Calculated properties

| Compound | Symmetry | Case | Theory | Remark | Result |
|---|---|---|---|---|---|
| Al | Fm-3m | Si-H pair (Si on Al's site and interstitial H), 108-site supercell | RPBE on rescaled r2SCAN geometries | not checked against measurements | E_bind for the most energetically favourable geometry found (positive if bound) 0.005 eV |
| Mo | Im-3m, no. 229 | Al-Cl pair (Al on Mo's site and Cl on Mo's site), 108-site supercell, 2.85 Å apart, on lattice sites 3.15 Å apart, sharing 4 host neighbours | PBEsol on rescaled r2SCAN geometries | the same calculation in r2SCAN missed its lab check on indium's pairs in Cu and Ag; may not be converged with the k-mesh | Eb (positive if bound) -0.015 eV |
| Ru | P63/mmc, no. 194 | F-O pair (F off-centre on a vacant Ru site and interstitial O), 96-site supercell, 3.32 Å apart, sharing no host neighbours, F beside 3 Ru, O beside 4 Ru | RPBE on rescaled r2SCAN geometries | not checked against measurements; may include binding to the vacancy beside F; the interaction reaches far, so further shells and periodic images may matter | Eb (positive if bound) 0.139 eV |
| Cu | Fm-3m, no. 225 | Mn-Si pair (Mn on Cu's site and Si on Cu's site), 108-site supercell, 2.60 Å apart, on lattice sites 2.53 Å apart, sharing 4 host neighbours | DFT (r2SCAN) | this method missed its lab check on indium's pairs in Cu and Ag | Eb (positive if bound) -0.011 eV |
| NiAl | Pm-3m | F-O pair (F off-centre on a vacant Ni site and O off-centre on a vacant Ni site), CsCl type structure, 108-site supercell, 2.40 Å apart, on lattice sites 2.86 Å apart, sharing no host neighbours, F beside 2 Al, O beside 4 Al | RPBE on rescaled r2SCAN geometries | not checked against measurements; may include binding to the vacancies beside the guests; the interaction reaches far, so further shells and periodic images may matter | Eb (positive if bound) 0.975 eV |
| NiSi (nickel silicide) | Pnma, no. 62 | As-F pair (As on Si's site and F off-centre on a vacant Si site), MnP type structure, 96-site supercell, 3.22 Å apart, on lattice sites 3.80 Å apart, sharing 2 host neighbours, F beside 3 Ni | DFT (r2SCAN) | not checked against measurements; may include binding to the vacancy beside F; the interaction reaches far, so further shells and periodic images may matter | Eb (positive if bound) 0.167 eV |